Calculated properties

| Crystal | Symmetry | Case | measured | Theory | Result |
|---|---|---|---|---|---|
| MgCsSiTe3 | C2/m | - | - | r²SCAN+rVV10 | cell volume per atom 36 A^3/atom |
| Os3Ge3As4 | Im-3m | (211) surface | - | r²SCAN+rVV10 | vacuum work function 4.8 eV |
| CoLaSi2 | Cmcm | - | - | r²SCAN | cell volume per atom 18 A^3/atom |
| PdCu31LuSr15O32 | Pm | - | - | B3LYP | cell volume per atom 16 A^3/atom |
| wurtzite AlSb | - | - | AlSb (zincblende, F-43m): band gap = 1.6 eV (0 K) | HSE | calculated band-gap energy 1.6 eV |
| Pt42Ni5Ca | P-3m1 | - | - | r²SCAN | E_form -0.1 eV per atom |
| Li2TeO4 | P4122 | - | density = 4.48 g/cm³ (tetragonal, distorted inverse spinel, measured density) | r²SCAN | theoretical density 4.52 g/cc; formation energy ΔE_cp relative to the most competing phases -51 meV per atom; cohesive energy E_c 4.08 eV per atom |
| Pd2Lu4N | Fd-3m | - | - | r²SCAN | E_form -1.1 eV per atom |